compound	symmetry	case	functional	remark	ΔE_sub [eV]
Au2Cu	I4/mmm	substitutional nickel impurity at the gold site (Ni_Au), 1 in 18	DFT-LDA	doubtful: it includes the strain energy of another functional's geometry	0.27
Ga4P3As	R3m	Si substituting for Ga (site 6 of 8), 1 in 24	DFT (PBEsol)	-	1.33
CoSiTi	P-62m	substitutional nickel impurity at the cobalt site (Ni_Co), 1 in 9	r²SCAN+rVV10	-	-0.24
La2CuO4	Cmce	K substituting for La, 1 in 8	DFT-LDA	doubtful: it includes the strain energy of another functional's geometry	4.96
L10 AuCu	P4/mmm	substitutional indium impurity at the copper site (In_Cu), 1 in 16	BEEF-vdW	doubtful: it includes the strain energy of another functional's geometry	-0.02
zinc-blende InAs	F-43m	Mo substituting for In, 1 in 16	vdW-DF3-opt1	doubtful: it includes the strain energy of another functional's geometry	2.33
Na2SnBr4	Cmmm	Pb substituting for Sn, 1 in 4	AM05	-	-0.41
F2O6P2Ti	P-3	substitutional silicon impurity at the phosphorus site (Si_P), 1 in 6	r²SCAN+rVV10	-	1.11
Ti4SnSiN2	P-6m2	O substituting for N, 1 in 8	DFT (PBEsol)	doubtful	-0.94
NbNi2Zn3	P4/mmm	Al substituting for Ni, 1 in 8	r2SCAN meta-GGA	-	0.17
TaWGe	P31m	Hf substituting for Ta, 1 in 9	r2SCAN meta-GGA	-	-0.62
CaLaRu2Sn2	P4mm	substitutional bismuth impurity at the tin site (Bi_Sn) (site 2 of 2), 1 in 8	r2SCAN meta-GGA	-	0.29